Calculated properties

An ordered monolayer of the phosphonic acid C8H19O3P (R-PO(OH)2 → RPO3H* + H*, R = octyl, H* on a surface anion) on bare RuO2(110) surface (2.55 molecules per nm², 1 per cell) was studied in BEEF-vdW on rev-vdW-DF2 geometries (remark: not checked against measurements; r2SCAN+rVV10's magnetism here may be an artefact), where its Φ_bare equals 5.78 eV. Within r²SCAN+rVV10 on rev-vdW-DF2 geometries, an ordered monolayer of the carboxylic acid C13H26O2 (R-COOH → RCOO* + ½ H2, R = dodecyl) on bare Nb(110) (3.72 molecules per nm², 2 per cell) (remark: not checked against measurements) is found to have a Φ_bare of 4.66 eV. Within r²SCAN+rVV10 on rev-vdW-DF2 geometries, an ordered monolayer of the carboxylic acid C19H38O2 (R-COOH → RCOO* + ½ H2, R = octadecyl) on bare β-Mo2N(001) (5.54 molecules per nm², 1 per cell) (remark: not checked against measurements; r2SCAN+rVV10's magnetism here may be an artefact) is found to have a Φ_bare of 3.81 eV. An ordered monolayer of the thiol C12H26S (R-SH → RS* + ½ H2, R = dodecyl) on bare Al(111) (4.15 molecules per nm², 2 per cell) was studied in optB88-vdW on rev-vdW-DF2 geometries (remark: not checked against measurements; noisy by about 0.05 eV), where its Φ_bare equals 4.21 eV. Within rev-vdW-DF2, an ordered monolayer of the amine C6H7N (R-NH2 → RNH2*, R = phenyl) on bare (0001)-oriented rhenium surface (3.81 molecules per nm², 2 per cell) (remark: not checked against measurements) is found to have a Φ_bare of 5.30 eV. Within optB88-vdW on rev-vdW-DF2 geometries, an ordered monolayer of the phosphonic acid C18H39O3P (R-PO(OH)2 → RPO3H* + ½ H2, R = octadecyl) on bare (0001)-oriented ruthenium surface (3.17 molecules per nm², 1 per cell) (remark: not checked against measurements; noisy by about 0.05 eV) is found to have a Φ_bare of 5.32 eV. An ordered monolayer of the thiol C11H25NS (R-SH → RS* + ½ H2, R = 11-aminoundecyl) on bare RuAl(110) surface (5.32 molecules per nm², 2 per cell) was studied in optB88-vdW on rev-vdW-DF2 geometries (remark: not checked against measurements; r2SCAN+rVV10's magnetism here may be an artefact; noisy by about 0.05 eV), where its Φ_bare equals 4.91 eV. Within BEEF-vdW on rev-vdW-DF2 geometries, an ordered monolayer of the thiol C11H22S (R-SH → RS* + ½ H2, R = undec-10-enyl) on bare (111)-oriented silver surface (5.56 molecules per nm², 2 per cell) (remark: not checked against measurements) is found to have a Φ_bare of 4.65 eV. Within rev-vdW-DF2, an ordered monolayer of the phosphonic acid C12H11O3P (R-PO(OH)2 → RPO3H* + ½ H2, R = biphenyl-4-yl) on bare (111)-oriented iridium surface (4.49 molecules per nm², 2 per cell) (remark: not checked against measurements) is found to have a Φ_bare of 5.79 eV. Within optB88-vdW on rev-vdW-DF2 geometries, an ordered monolayer of the alkyne C14H26 (R-C≡CH → RCC* + ½ H2, R = dodecyl) on bare (111)-oriented nickel surface (4.81 molecules per nm², 1 per cell) (remark: not checked against measurements; noisy by about 0.05 eV) is found to have a Φ_bare of 5.39 eV. Within optB88-vdW on rev-vdW-DF2 geometries, an ordered monolayer of the thiol C11H22S (R-SH → RS* + ½ H2, R = undec-10-enyl) on bare NiAl(110) (4.33 molecules per nm², 1 per cell) (remark: not checked against measurements; noisy by about 0.05 eV) is found to have a Φ_bare of 4.92 eV. An ordered monolayer of the carboxylic acid C7HF5O2 (R-COOH → RCOO* + ½ H2, R = pentafluorophenyl) on bare Ta(110) (3.26 molecules per nm², 2 per cell) was studied in r²SCAN+rVV10 on rev-vdW-DF2 geometries (remark: not checked against measurements), where its Φ_bare equals 4.99 eV. Within optB88-vdW on rev-vdW-DF2 geometries, an ordered monolayer of the phosphonic acid C11H25O4P (R-PO(OH)2 → RPO3H* + ½ H2, R = 11-hydroxyundecyl) on bare TiN(100) surface (3.74 molecules per nm², 1 per cell) (remark: not checked against measurements; noisy by about 0.05 eV) is found to have a Φ_bare of 3.20 eV. Within r²SCAN+rVV10 on rev-vdW-DF2 geometries, an ordered monolayer of the phosphonic acid C18H39O3P (R-PO(OH)2 → RPO3H* + ½ H2, R = octadecyl) on bare (110)-oriented copper surface (3.19 molecules per nm², 2 per cell) (remark: not checked against measurements) is found to have a Φ_bare of 4.55 eV. An ordered monolayer of the thiol C6H6S (R-SH → RS* + ½ H2, R = phenyl) on bare (0001) surface of θ-TaN ending in an Ta layer (3.36 molecules per nm², 1 per cell) was studied in BEEF-vdW on rev-vdW-DF2 geometries (remark: not checked against measurements), where its Φ_bare equals 5.25 eV. Within r²SCAN+rVV10 on rev-vdW-DF2 geometries, an ordered monolayer of the phosphonic acid C8H19O3P (R-PO(OH)2 → RPO3H* + ½ H2, R = octyl) on bare CoSi2(111), ending in a Si-Co-Si trilayer (3.28 molecules per nm², 2 per cell) (remark: not checked against measurements) is found to have a Φ_bare of 5.34 eV.